crystal  symmetry  method  result
Mg₃NiRh₂  Cmmm, orthorhombic  r2SCAN  d_NN(Mg–Rh) 2.62 angstrom; d_NN(Mg–Ni) 2.66 angstrom
Sr₂SiO₃Cl₂  I4/m, tetragonal  r2SCAN  d_NN(Si–O) 1.60 angstrom; d_NN(Sr–O) 2.49 angstrom; d_NN(Sr–Cl) 2.94 angstrom
NaCaMnBr₅  C2/c, monoclinic  r2SCAN+U+rVV10  d_NN(Mn–Br) 2.50 angstrom; d_NN(Ca–Br) 2.83 angstrom; d_NN(Na–Br) 2.98 angstrom
ordered Ba₀.₂₅Ca₀.₇₅Au  P4/mmm, tetragonal  r2SCAN  d_NN(Ca–Au) 3.11 angstrom; d_NN(Ba–Au) 3.34 angstrom
PrNiB₄  I4/mmm, tetragonal  r2SCAN  B–B nearest-neighbor distance 1.74 angstrom; d_NN(Ni–B) 2.11 angstrom; d_NN(Pr–B) 2.84 angstrom
Sc₁₃Sn₂  P1̄, triclinic  r2SCAN  d_NN(Sc–Sn) 2.98 angstrom; Sc–Sc nearest-neighbor distance 3.05 angstrom
BaSrLaWO₆  P1̄, triclinic  r2SCAN+U  d_NN(W–O) 1.93 angstrom; d_NN(La–O) 2.33 angstrom; d_NN(Sr–O) 2.53 angstrom; d_NN(Ba–O) 2.66 angstrom
NaNpSn₂Cl₈  P1̄, triclinic  r2SCAN+rVV10  d_NN(Sn–Cl) 2.57 angstrom; d_NN(Np–Cl) 2.74 angstrom; d_NN(Na–Cl) 2.77 angstrom